1. Zn$_4$MgS$_3$Te$_2$(11-20) slab (space group R3m, No. 160), 8.0 Å thick: SCAN electron affinity (EA) 3.41 eV